Calculated properties

CuPF4 (Cmmm), at 12 GPa by PBEsol => lattice parameter a 6.336 Å, b-axis length 6.226 Å, unit-cell edge length c 3.401 Å, theoretical density 4.221 g/cm3, mean nearest-neighbor separation 1.890 Å, average distance from the P site to its 6 nearest neighbors 2.002 Å